Calculated properties

Formula  Symmetry  System  Theory  Lattice parameter a [Å]  Cell length c [Å]  ρ [g/cm^3]  ⟨d_NN⟩ [Å]  Minimum first-shell coordination distance d_min of W [Å]  Longest W–neighbour distance in the first coordination sphere [Å]
ordered W₀.₇₅Mo₀.₂₅S₂  P6̄m2, #187  at 4 GPa  PBE+D3(BJ)  3.120  23.33  7.630  2.393  2.395  2.395